HSE06 predicts that W₇Ta (space group Pm3̄) (remark: doubtful) has a density of electronic states g(E) within roughly 0.4 eV on either side of the Fermi level of 0.401 states/eV per atom.